Computed values

According to r²SCAN, Ca2Ni6GeC [R-3m, no. 166] has an imaginary part of the dielectric constant due to interband transitions at 0.5 eV of 77, an imaginary part of the dielectric constant due to interband transitions at 0.75 eV of 62, an imaginary part of the dielectric constant due to interband transitions at 1 eV of 43, an imaginary part of the dielectric constant due to interband transitions at 1.25 eV of 28, an imaginary part of the dielectric constant due to interband transitions at 1.5 eV of 19 and an imaginary part of the dielectric constant due to interband transitions at 2 eV of 12. According to r²SCAN, ordered YSb0.2P0.8 [R-3m, no. 166] has a cell volume per atom of 24.1 Å^3/atom.